First-principles data

The reaction P=O + HCl → P(Cl)-OH of one molecule with one P=O bond in phosphosilicate glass (P/Si molar ratio 0.125, simulated as Si$_{32}$P$_4$O$_{74}$) (at one 1.45 Å bond picked as typical, with the attacked P bonded to O at 1.45, O at 1.57, O at 1.58 and O at 1.58 Å, and the double bond's O to 1 P, with the molecule beside it, before it reacts) was studied in r2SCAN+rVV10 (remark: the glass is a bond-switching model), where its Bader charge on P at the site of attack equals 3.75 e, its Bader atomic charge of O in the double bond equals -1.46 e, its Bader effective charge of the Cl atom originating from the molecule equals -0.32 e and its AIM charge on the hydrogen atom being transferred equals 0.34 e.
Within r2SCAN+rVV10, the reaction P-O + HCl → P-Cl + H-O of one molecule with one P-O bond in BPSG oxide with atomic ratios B/Si = 3/14 and P/Si = 2/14 (simulation cell Si$_{28}$B$_6$P$_4$O$_{75}$) (in the product state for a representative 1.56 Å P–O bond, attacked P coordinated by 4 O, leaving O by 1 P and 1 Si at 138° to the bond) (remark: the glass is a bond-switching model) is found to have a Bader charge on P at the site of attack of 3.58 e, a net Bader charge on the departing O of -1.48 e, a Bader effective charge of the Cl atom originating from the molecule of -0.60 e and an AIM charge on the hydrogen atom being transferred of 0.67 e.